Simulation summary

r²SCAN ΔSCF on r²SCAN+rVV10 geometries run on fluorinated monoclinic HfO2(001), with 7.6 bridging F per nm², O atom (bonded to H and C; donating an H bond to O) of intact adsorbed hexafluoroacetylacetone (enol), coverage 0.95 per nm² (remark: its lab check passed, but had no case like this; one of several forms of this termination; the surface is metastable, as it has a lower form; at best metastable, as a reacted form is lower) finished: O 1s core ionization energy (relative to the vacuum level of the surface with no adsorbate, calibrated using one experimental peak) = 539.14 eV, O 1s CLS relative to the substrate component = 2.70 eV, initial-state part of BE(O 1s) − BE(substrate O 1s) = 0.99 eV, final-state term of ΔE_B(O 1s) relative to the substrate peak = 1.71 eV